Calculated properties

1. lithium gallium diselenide (space group I-42d): GGA-PBEsol elastic stiffness constant C<sub>13</sub> 34.08 GPa, elastic stiffness constant C<sub>33</sub> 53.07 GPa, elastic stiffness constant C<sub>44</sub> 26.35 GPa, Poisson's ratio ν<sub>H</sub> in the Hill approximation 0.307, polycrystalline longitudinal elastic wave velocity v<sub>l</sub> 3.808 km/s, speed of sound (shear waves, polycrystal) 2.008 km/s